{"compound": "Ga₂Hf₃N₂Nb", "space_group": "No. 156", "method": "SevenNet-0 (machine-learned potential)", "lowest optical phonon at the zone centre (negative if imaginary) [cm⁻¹]": 39.65}
{"compound": "Ni3Si", "space_group": "I4/mmm", "system": "on the lattice of Ni3Ge", "method": "GGA-PBEsol", "lowest optical phonon at the zone centre (negative if imaginary) [cm⁻¹]": 170.1}
{"compound": "chalcopyrite As₂CdSn", "space_group": "No. 122", "method": "r²SCAN", "lowest optical phonon at the zone centre (negative if imaginary) [cm⁻¹]": 44.46, "mean lattice thermal conductivity at 300 K [W/(m K)]": 9.116, "lattice thermal conductivity across the c axis at 300 K [W/(m K)]": 9.084, "lattice thermal conductivity along the c axis at 300 K [W/(m K)]": 9.181, "mean lattice thermal conductivity at 300 K with a single isotope of each element [W/(m K)]": 9.273, "measured": "thermal conductivity = 4 W/(m K) (298 K), thermal conductivity = 4 W/(m K) (chalcopyrite, 300 K)"}
{"compound": "Mn₃Pb", "space_group": "No. 225", "method": "MACE-MPA-0 (machine-learned potential)", "remark": "not the ground state", "lowest optical phonon at the zone centre (negative if imaginary) [cm⁻¹]": 119.6}